monoclinic HfO₂, C-for-O substitution adjacent to a Sn-for-Hf substitution, charge +1, spin 1/2, on the O site with 3 Hf at a mean 2.08 Å, about C1 symmetry, nucleus: O with 1 C at 1.41 Å and 2 Hf at 2.13 to 2.22 Å, 1.41 Å from the atom with the most spin | r2SCAN on HSE06 geometries (remark: this charge is never the stable one) | net unpaired spin inside the atomic Voronoi polyhedron: 0.080 electrons
4H-SiC in P63mc, Mg on Si's site next to vanadium (V, which isn't a vacancy) on Si's site, 4H polytype, charge +1, spin 1, on the hexagonal site of Si and the quasi-cubic site of Si, about Cs symmetry, nucleus: C with 4 Si at 1.88 to 1.90 Å, 2.9 Å from the atom with the most spin, mean of 2 alike | r2SCAN on HSE06 geometries | net unpaired spin inside the atomic Voronoi polyhedron: 0.060 electrons